DFT results

Q: What does PBEsol+DMFT give for Nb₂GaC MAX phase?
A: The maximum long-time d-shell magnetic moment in the paramagnetic phase is 0.098 μ_B and the largest equal-time local magnetic moment of any d shell is 1.692 μ_B.

Task: estimate the PBEsol+DMFT result for Fe₂GaSi (#123).
Answer: maximum long-time d-shell magnetic moment in the paramagnetic phase 0.238 μ_B and largest equal-time local magnetic moment of any d shell 1.636 μ_B

Task: estimate the PBEsol+DMFT result for olivine CoPO₄ (remark: not the ground state).
Answer: maximum long-time d-shell magnetic moment in the paramagnetic phase 3.733 μ_B and largest equal-time local magnetic moment of any d shell 3.763 μ_B

Task: estimate the PBEsol+DMFT result for a nickel-for-manganese substitution in MnFeSi₂ (#225) (on 1 of 8 sublattice sites).
Answer: maximum long-time d-shell magnetic moment in the paramagnetic phase 0.170 μ_B and largest equal-time local magnetic moment of any d shell 1.726 μ_B

Task: estimate the PBEsol+DMFT result for W substituting for Mo in A15 Mo3Ge (Pm-3n) (16.7% W).
Answer: maximum long-time d-shell magnetic moment in the paramagnetic phase 0.056 μ_B and largest equal-time local magnetic moment of any d shell 1.746 μ_B

Q: What does PBEsol+DMFT give for Y₃IrNi₂Al₃ (#189)?
A: The maximum long-time d-shell magnetic moment in the paramagnetic phase is 0.048 μ_B, the largest equal-time local magnetic moment of any d shell is 0.998 μ_B and the quasiparticle mass renormalisation is 1.051.

Q: What does PBEsol+DMFT give for CrMn2Al (P4/mmm)?
A: The maximum long-time d-shell magnetic moment in the paramagnetic phase is 0.520 μ_B and the largest equal-time local magnetic moment of any d shell is 2.020 μ_B.

Q: What does PBEsol+DMFT give for Fe14ZnGe (Cmmm)?
A: The maximum long-time d-shell magnetic moment in the paramagnetic phase is 2.183 μ_B and the largest equal-time local magnetic moment of any d shell is 2.533 μ_B.